Calculated properties

- Ba2 O6 Ru1 Zn1 (Fm-3m), +2% [111] uniaxial strain: r2SCAN (remark: not the ground state; without LO-TO splitting) highest Γ-point phonon frequency 706 1/cm
- O5 Sr2 W1 (C2/c): HSE06 mean atomic volume 14.7 Å3/atom
- CsRbAu2 (P4/mmm): PBE0 mean atomic volume 39.1 Å3/atom
- Mo1 Nb1 Ta2 (Fm-3m), keeping the NbW2Mo lattice: PBEsol electron-phonon interaction constant lambda 0.592, electron MFP at 300 K 6.804 nm
- In1 Lu1 O2 Y1 (I4mm): HSE06 formation enthalpy -2.56 eV atom⁻¹
- ZrIn2Al (I4/mmm): PBEsol intrinsic resistivity at 300 K 11.7 μΩ-cm
- Cs2Rb2KNa3S4 (Fmm2): r2SCAN mean electronic dielectric constant ε_∞ 3.398, static refractive index n(0) averaged over directions 1.843
- Co1 Si2 (I4/mcm), at a pressure of 1.5 GPa: PBEsol (remark: without LO-TO splitting) highest Γ-point phonon frequency 441 1/cm